Simulation summary

Within r²SCAN+rVV10, an m-Hf0.5Zr0.5O2 (111) slab in vacuum (P21/c, 3 cation layers) (layered order with Hf and Zr each on every other plane, no surface passivation) (remark: not checked against measurements) is found to have a surface stress σs parallel to the 7.29 Å side of the cell (+ tensile, − compressive) of 4.63 N/m, a tension-positive surface stress at right angles to the cell's 7.29 Å side of 2.07 N/m and a shear surface stress abs(f12) (axis 1 along the 7.29 Å lattice vector) of 1.31 N/m.